We ran r2SCAN on a (022̄1) slab of Au6 Bi4 Fe1 Hg1 Sb12 (R3̄) and found that its surface energy per unit area is 0.5 J/m2. We ran r2SCAN on the (110) surface of zinc-blende BeS (F-43m) and found that its surface energy per unit area is 0.7 J/m2. We ran r2SCAN on a (101̄0) slab of Al3 In1 P4 (P6₃mc) and found that its surface energy per unit area is 0.8 J/m2. When the (103) surface of Ta2Co2AlSb (I-42d) (no spin) is calculated with r2SCAN+rVV10, the surface energy per unit area is 2.8 J/m2. When the (101) surface of Mg9Zn2As4Te5 (I-4m2) is calculated with r2SCAN+rVV10 (remark: may be polar), the surface energy per unit area is 0.6 J/m2. We ran r2SCAN on a (101̄2) slab of η-MgZn₂ (P6₃/mmc) and found that its surface energy per unit area is 1.0 J/m2. We ran r2SCAN on a (1̄ 2 1) slab of Cs1 F8 Ga4 H3 O4 (P1) (remark: may be polar) and found that its surface energy per unit area is 0.8 J/m2. When a (1 1 0) slab of Ag₂S₂O₇ (silver(I) disulfate) (C2/c) is calculated with r2SCAN+rVV10, the surface energy per unit area is 0.4 J/m2. When a (0 3 2̄) slab of Ge11 Hf6 (P1) is calculated with r2SCAN, the surface energy per unit area is 1.4 J/m2. We ran r2SCAN on the (001) surface of ZrPt8Si4 (I4/mmm) (remark: perhaps lowered by a distortion) and found that its surface energy per unit area is 1.0 J/m2. We ran r2SCAN on a (1 1 2) slab of Ga2 Ho1 Pd1 (Cmcm) and found that its surface energy per unit area is 1.4 J/m2. We ran r2SCAN+rVV10 on the (011) surface of Ti2GeSe (Pmma) and found that its surface energy per unit area is 1.4 J/m2.